Computed values

r²SCAN+rVV10 gives tetragonal K2CdZr(C2O4)4·8H2O in I-4, No. 82 an elastic constant C11 of 90.9 GPa, an elastic constant C12 of 26.6 GPa, an elastic constant C13 of 18.7 GPa, an elastic constant C33 of 43.5 GPa, an elastic constant C44 of 13.0 GPa and an elastic constant C66 of 0.1 GPa.
DFT-r2SCAN predicts that monoclinic La2AgF8 in C2/m, No. 12 has an elastic constant C44 of 6.2 GPa, an elastic constant C55 of 13.2 GPa, an elastic constant C66 of 24.4 GPa, an elastic constant C15 of -3.9 GPa, an elastic constant C25 of 0.4 GPa and an elastic constant C35 of -17.0 GPa.